Calculated properties

Cu₂CdGeTeS₃ in Cm, temperature: 600, bands: hse06, doping: 19 / r2SCAN's bands fitted to HSE06's (with spin-orbit coupling) / HSE06+SOC band gap of the bands used (negative for band overlap) 1.21 eV
BiRhTe in P2₁3, temperature: 600, bands: hse06, doping: 20 / r2SCAN's bands fitted to HSE06's (with spin-orbit coupling) / HSE06+SOC band gap of the bands used (negative for band overlap) 0.28 eV
CsZnAuSe₂ in Cmme, temperature: 900, bands: hse06, doping: 19 / r2SCAN's bands fitted to HSE06's (with spin-orbit coupling) / HSE06+SOC band gap of the bands used (negative for band overlap) 2.66 eV
Sr3P2 in I-42d, temperature: 600, bands: hse06, doping: 20 / r2SCAN's bands fitted to HSE06's (with spin-orbit coupling) / HSE06+SOC band gap of the bands used (negative for band overlap) 0.65 eV
ordered Mg₀.₅Cd₀.₂₅Zn₀.₂₅S in Pmn2₁, temperature: 600, bands: hse06, doping: 21 / r2SCAN's bands fitted to HSE06's (with spin-orbit coupling) / HSE06+SOC band gap of the bands used (negative for band overlap) 3.52 eV
InSbTe₃ in R3m, temperature: 300, bands: hse06, doping: 19 / r2SCAN's bands fitted to HSE06's (with spin-orbit coupling) / HSE06+SOC band gap of the bands used (negative for band overlap) 0.12 eV
ordered ZnSnSb₁.₅P₀.₅ in C2, temperature: 600, bands: hse06, doping: 19 / r2SCAN's bands fitted to HSE06's (with spin-orbit coupling) / HSE06+SOC band gap of the bands used (negative for band overlap) 0.47 eV
CaZn₂P₂ in P3̄m1, temperature: 600, bands: hse06, doping: 19 / r2SCAN's bands fitted to HSE06's (with spin-orbit coupling) / HSE06+SOC band gap of the bands used (negative for band overlap) 1.49 eV
PdSeS in P2₁2₁2₁, temperature: 600, bands: hse06, doping: 19 / r2SCAN's bands fitted to HSE06's (with spin-orbit coupling) / HSE06+SOC band gap of the bands used (negative for band overlap) 0.83 eV
Zn3MoN4 in Pmn21, temperature: 900, bands: hse06, doping: 19 / r2SCAN's bands fitted to HSE06's (with spin-orbit coupling) / HSE06+SOC band gap of the bands used (negative for band overlap) 3.28 eV
InSbSe₄ in P2/m, temperature: 900, bands: hse06, doping: 20 / r2SCAN's bands fitted to HSE06's (with spin-orbit coupling) / HSE06+SOC band gap of the bands used (negative for band overlap) 0.11 eV
InGa3Te4 in P63mc, temperature: 600, bands: hse06, doping: 19 / r2SCAN's bands fitted to HSE06's (with spin-orbit coupling) / HSE06+SOC band gap of the bands used (negative for band overlap) 0.79 eV
Cs₂TiO₃ in Cmcm / r2SCAN's bands fitted to HSE06's (with spin-orbit coupling) / HSE06+SOC band gap of the bands used (negative for band overlap) 5.02 eV
BeZnSi₂As₄ in I4̄, temperature: 600, bands: hse06, doping: 19 / r2SCAN's bands fitted to HSE06's (with spin-orbit coupling) / HSE06+SOC band gap of the bands used (negative for band overlap) 1.66 eV